Computed values

CsS$_2$Yb (R$\bar{3}$m, #166), As atom occupying a S lattice site, 1 in 14 by r2SCAN+SOC (remark: 4f levels left out; 4f moments left out) -> net spin magnetic moment per cell 0.978 Bohr magnetons, maximum spin magnetic moment on a single atom 0.323 Bohr magnetons, maximum on-site orbital magnetic moment (absolute value) 0.003 Bohr magnetons
C$_4$CoCsO$_4$ (I$\bar{4}$, #82), neutral missing C atom, 40-atom cell by DFT-PBEsol -> net spin magnetic moment per cell 2 Bohr magnetons, maximum spin magnetic moment on a single atom 1.093 Bohr magnetons
indium monoarsenide, W atom occupying an In lattice site, 1 in 16 by r2SCAN+D3(BJ) (remark: doubtful) -> net spin magnetic moment per cell 1.074 Bohr magnetons, maximum spin magnetic moment on a single atom 0.666 Bohr magnetons
rock-salt CaO (Fm-3m), In substituting for Ca, 1 in 27 by vdW-DF-cx -> net spin magnetic moment per cell 0.996 Bohr magnetons, maximum spin magnetic moment on a single atom 0.329 Bohr magnetons
Al$_3$B$_4$NdO$_{12}$ (R32, #155), neutral B on the Al site, 40-atom cell by DFT-PBEsol -> net spin magnetic moment per cell 6 Bohr magnetons, maximum spin magnetic moment on a single atom 2.889 Bohr magnetons
cubic dimagnesium silicide, Nb atom occupying a Mg lattice site, 6.25% Nb by r2SCAN+rVV10 (remark: doubtful: the moment doesn't fit the electron count, so bands are partly filled on this k-mesh) -> net spin magnetic moment per cell 2.781 Bohr magnetons, maximum spin magnetic moment on a single atom 1.616 Bohr magnetons
Al1 F5 K1 Rb1 (Pmmm), neutral Al vacancy, 32-atom cell by r2SCAN+rVV10 -> net spin magnetic moment per cell 3 Bohr magnetons, maximum spin magnetic moment on a single atom 0.619 Bohr magnetons
MgO$_2$Zn (Pmc2$_1$, #26), neutral missing Mg atom, 32-atom cell by DFT-r2SCAN -> net spin magnetic moment per cell 2 Bohr magnetons, maximum spin magnetic moment on a single atom 0.344 Bohr magnetons